Calculated properties

the gas-phase dissociative ionization e⁻ + HfH(NMe2) → HfH⁺ + NMe2 + 2 e⁻ | B2GP-PLYP-D3(BJ)//ωB97X-D3(BJ) (remark: not checked against measurements; the spin-orbit correction may lower a closed shell slightly too much) | thermochemical threshold at 0 K: 10.98 eV
the gas-phase dissociative electron attachment e⁻ + PhCHO → C7H5O (SMILES O=[C]c1ccccc1) + H⁻, parent molecule: benzaldehyde | CCSD(T)//ωB97X-D3(BJ) (remark: not checked against measurements) | thermochemical threshold at 0 K: 3.13 eV
dissociative attachment of a free electron to RuO3F (gas phase, products RuO3⁻ and F) | r²SCAN-D4//ωB97X-D3(BJ) (remark: not checked against measurements) | thermochemical threshold at 0 K: 0.52 eV
gas-phase dissociative electron attachment e⁻ + RhCp(CO)(CNMe) → Rh(CO)(CNMe) + Cp⁻, CNMe: methyl isocyanide | r²SCAN-D4//ωB97X-D3(BJ) (remark: not checked against measurements) | thermochemical threshold at 0 K: 1.96 eV
gas-phase dissociative ionization e⁻ + Pd(acac) → Pd + acac⁺ (rearranged) + 2 e⁻, acac: acetylacetonato | B2GP-PLYP-D3(BJ)//ωB97X-D3(BJ) (remark: not checked against measurements) | thermochemical threshold at 0 K: 10.95 eV
the gas-phase dissociative electron attachment e⁻ + RuO3F → RuO3 + F⁻ | r²SCAN-D4//ωB97X-D3(BJ) (remark: not checked against measurements) | thermochemical threshold at 0 K: 0.23 eV
capture of a free electron by vapor-phase FeI(CO)2 with dissociation to FeI(CO)⁻ + CO | CCSD(T)//ωB97X-D3(BJ) (remark: not checked against measurements) | thermochemical threshold at 0 K: -0.98 eV
gas-phase dissociative ionization e⁻ + AlMe3(SMe2) → AlMe2(SMe2)⁺ + CH3 + 2 e⁻ | B2GP-PLYP-D3(BJ)//ωB97X-D3(BJ) (remark: not checked against measurements) | thermochemical threshold at 0 K: 8.39 eV
the gas-phase dissociative electron attachment e⁻ + Si(CF3) → Si⁻ + CF3 | CCSD(T)//ωB97X-D3(BJ) (remark: not checked against measurements) | thermochemical threshold at 0 K: 1.42 eV
gas-phase dissociative ionization e⁻ + AlMe2(StBu) → AlMe(StBu)⁺ + CH3 + 2 e⁻ | PBE0-D3(BJ)//ωB97X-D3(BJ) (remark: not checked against measurements) | thermochemical threshold at 0 K: 9.35 eV
the gas-phase dissociative ionization e⁻ + BBr3 → BBr2 + Br⁺ + 2 e⁻ | PBE0-D3(BJ)//ωB97X-D3(BJ) (remark: not checked against measurements) | thermochemical threshold at 0 K: 15.94 eV
gas-phase dissociative ionization e⁻ + SnCl2(PMe3) → SnCl(PMe3)⁺ + Cl + 2 e⁻ | ωB97M-V//ωB97X-D3(BJ) (remark: not checked against measurements) | thermochemical threshold at 0 K: 9.96 eV